* orthorhombic LaMnSb<sub>3</sub> (Pbcm, no. 57), elements: Mn and Sb: r2SCAN+rVV10 (remark: another defect is cheaper) energy cost of the most favourable interchange of one manganese atom and one antimony atom 3.04 eV